Simulation summary

harmonic transition-state theory on rev-vdW-DF2 run on CHC(O)CC(O)O(a) → CHC(O)CCO(a) + O(a) on the Ir(100) facet (remark: this method missed its lab check on barriers) finished: log10 kf(200 °C) in s⁻¹ = 6.8, log10 kf(300 °C) in s⁻¹ = 7.9, log10 kf(400 °C) in s⁻¹ = 8.7, log10 of the site-normalized backward rate constant in s⁻¹ at unit coverages, 300 °C = 10.0
harmonic transition-state theory on optB88-vdW//rev-vdW-DF2 run on the reaction SiH3N(CH3)2* → N(CH3)2* + SiH3* on Co/Si-terminated CoSi(100) precovered with 0.6 iPr-dad per nm², 1.56 nm² cell, iPr-dad: 1,4-diisopropyl-1,4-diazabutadiene (remark: the same calculation in rev-vdW-DF2 missed its lab check on clean surfaces' barriers; it may split as it lands; only an estimate, as no saddle converged; may be too fast, as any rise to the separated fragments isn't counted) finished: log10 kf(200 °C) in s⁻¹ = 2.9, log10 kf(300 °C) in s⁻¹ = 4.7, log10 kf(400 °C) in s⁻¹ = 6.0
harmonic transition-state theory on r²SCAN+rVV10//rev-vdW-DF2 run on the reaction CH2CHNCCH2* → CH2CNCCH2* + H* on Co/Si-terminated CoSi2(110) (remark: the same calculation in rev-vdW-DF2 missed its lab check on barriers; the surface itself rearranges) finished: log10 kf(200 °C) in s⁻¹ = 6.6, log10 kf(300 °C) in s⁻¹ = 7.9, log10 kf(400 °C) in s⁻¹ = 8.8
harmonic transition-state theory on rev-vdW-DF2 run on elementary step MoBr₄* → MoBr₃* + Br* on Zn-covered Mo(110) with 14.3 preadsorbed Zn atoms per nm², 1.12 nm² cell (remark: this method missed its lab check on clean surfaces' barriers; may be too fast, as any rise to the separated fragments isn't counted) finished: log10 kf(200 °C) in s⁻¹ = 8.2, log10 kf(300 °C) in s⁻¹ = 9.1, log10 kf(400 °C) in s⁻¹ = 9.7, log10 of the reactive uptake coefficient per gas-surface collision at T = 300 °C = 0.0
harmonic transition-state theory on optB88-vdW//rev-vdW-DF2 run on the reaction HCOOH* → COOH* + H* on Rh(111) precovered with 3.0 CH2CHCH2 per nm², 1.01 nm² cell (remark: the same calculation in rev-vdW-DF2 missed its lab check on clean surfaces' barriers) finished: log10 kf(200 °C) in s⁻¹ = 8.9, log10 kf(300 °C) in s⁻¹ = 9.6, log10 kf(400 °C) in s⁻¹ = 10.0
harmonic transition-state theory on RPBE//rev-vdW-DF2 run on reaction CuCl* + Al* → AlCl* + Cu* on Al/Cu-terminated θ-CuAl2(101) finished: log10(kf/s⁻¹) at 200 °C, per site at unit coverages = 8.3, log10(kf/s⁻¹) at 300 °C, per site at unit coverages = 9.0, log10(kf/s⁻¹) at 400 °C, per site at unit coverages = 9.5, log10 of the site-normalized backward rate constant in s⁻¹ at unit coverages, 300 °C = 5.4
harmonic transition-state theory on optB88-vdW//rev-vdW-DF2 run on reaction Ru(acac)3* → Ru(acac)2* + acac* on Ru(0001) precovered with 5.7 CO per nm², 1.59 nm² cell, acac: acetylacetonate (remark: the same calculation in rev-vdW-DF2 missed its lab check on clean surfaces' barriers; the path may rise further; only an estimate, as no saddle converged; may be too fast, as any rise to the separated fragments isn't counted) finished: log10 kf(200 °C) in s⁻¹ = 1.9, log10 kf(300 °C) in s⁻¹ = 3.7, log10 kf(400 °C) in s⁻¹ = 5.0
harmonic transition-state theory on r²SCAN+rVV10//rev-vdW-DF2 run on H₂O* → OH* + H* on Al/Ru-terminated RuAl(110) (remark: the same calculation in rev-vdW-DF2 missed its lab check on barriers; the slab's lower magnetic state isn't used) finished: log10 kf(200 °C) in s⁻¹ = 7.4, log10 kf(300 °C) in s⁻¹ = 8.2, log10 kf(400 °C) in s⁻¹ = 8.8, log10 of the site-normalized backward rate constant in s⁻¹ at unit coverages, 300 °C = -0.5, log10 of the reactive uptake coefficient per gas-surface collision at T = 300 °C = -1.3
harmonic transition-state theory on r²SCAN+rVV10//rev-vdW-DF2 run on AlH(CH₃)₂* → Al(CH₃)₂* + H* on Cl-precovered Al/Rh-terminated RhAl(110) (5.9 Cl/nm²), 1.01 nm² cell (remark: the same calculation in rev-vdW-DF2 missed its lab check on clean surfaces' barriers; a bond is so stretched that an adsorbate may be little more than its pieces; the layer rearranges into a higher form than its reference, and a lower one may exist; it may split as it lands) finished: log10 kf(200 °C) in s⁻¹ = 12.7, log10 kf(300 °C) in s⁻¹ = 12.8, log10 kf(400 °C) in s⁻¹ = 12.9
harmonic transition-state theory on optB88-vdW//rev-vdW-DF2 run on reaction Al(CH3CH(CH2)CH3)(Me-amd)* → Al(CH3CH(CH2)CH3)* + Me-amd* on Al-terminated NiAl(100), Me-amd: N,N'-dimethylacetamidinate (remark: the same calculation in rev-vdW-DF2 missed its lab check on barriers; DFT didn't follow the whole path) finished: log10 kf(200 °C) in s⁻¹ = 5.1, log10 kf(300 °C) in s⁻¹ = 6.5, log10 kf(400 °C) in s⁻¹ = 7.5, log10 of the site-normalized backward rate constant in s⁻¹ at unit coverages, 300 °C = 4.0
harmonic transition-state theory on rev-vdW-DF2 run on Mo(NH)(PF₃)₄* → Mo(PF₃)₄* + NH* on the Mo/N-terminated β-Mo₂N(001) surface (remark: this method missed its lab check on barriers; a bond is so stretched that an adsorbate may be little more than its pieces; further bonds break past the saddle) finished: log10 kf(200 °C) in s⁻¹ = 8.7, log10 kf(300 °C) in s⁻¹ = 9.5, log10 kf(400 °C) in s⁻¹ = 10.1
harmonic transition-state theory on rev-vdW-DF2 run on elementary step SiH₂(CH₃)₂* + * → SiH₂CH₃* + CH₃* on Ni(111) (remark: this method missed its lab check on barriers; the path may rise further; it probably has a faster way to split; only an estimate, as no saddle converged; further bonds break past the saddle) finished: log10 kf(200 °C) in s⁻¹ = 11.5, log10 kf(300 °C) in s⁻¹ = 11.6, log10 kf(400 °C) in s⁻¹ = 11.6, log10 of the site-normalized backward rate constant in s⁻¹ at unit coverages, 300 °C = -0.5, log10 of the reactive uptake coefficient per gas-surface collision at T = 300 °C = -1.0
harmonic transition-state theory on RPBE//rev-vdW-DF2 run on dissociation of adsorbed CH₃CH(CH₂)NCHCH into adsorbed CH₃CH(CH)NCHCH and H on Ni/Si-terminated NiSi(010) (b < a < c setting) finished: log10 kf(200 °C) in s⁻¹ = -0.1, log10 kf(300 °C) in s⁻¹ = 2.2, log10 kf(400 °C) in s⁻¹ = 3.9, log10 of the site-normalized backward rate constant in s⁻¹ at unit coverages, 300 °C = 6.7
harmonic transition-state theory on rev-vdW-DF2 run on Al(C₂H₅)₂(acac)* → Al(C₂H₅)₂* + acac* step on the Al-terminated (10-11) facet of Ni₂Al₃, acac: acetylacetonate (remark: this method missed its lab check on barriers; no saddle was found on the path) finished: log10 kf(200 °C) in s⁻¹ = 3.0, log10 kf(300 °C) in s⁻¹ = 5.0, log10 kf(400 °C) in s⁻¹ = 6.5, log10 of the site-normalized backward rate constant in s⁻¹ at unit coverages, 300 °C = 8.2, log10 of the reactive uptake coefficient per gas-surface collision at T = 300 °C = 0.0
harmonic transition-state theory on r²SCAN+rVV10//rev-vdW-DF2 run on surface reaction MoF₅* + SiH₃* → MoF₄* + SiH₃F* on an Mo/Si-terminated (110) slab of tetragonal MoSi₂ (remark: the same calculation in rev-vdW-DF2 missed its lab check on barriers; a lower path, on which other bonds change too, may exist) finished: log10(kf/s⁻¹) at 200 °C, per site at unit coverages = 4.2, log10(kf/s⁻¹) at 300 °C, per site at unit coverages = 5.6, log10(kf/s⁻¹) at 400 °C, per site at unit coverages = 6.7, log10 of the site-normalized backward rate constant in s⁻¹ at unit coverages, 300 °C = -4.9
harmonic transition-state theory on optB88-vdW//rev-vdW-DF2 run on Al(CH₃)₂BrCl* → Al(CH₃)BrCl* + CH₃* on D0₂₃ ZrAl₃(110) (Al-terminated) (remark: the same calculation in rev-vdW-DF2 missed its lab check on barriers) finished: log10 kf(200 °C) in s⁻¹ = 0.0, log10 kf(300 °C) in s⁻¹ = 2.1, log10 kf(400 °C) in s⁻¹ = 3.6, log10 of the site-normalized backward rate constant in s⁻¹ at unit coverages, 300 °C = -1.4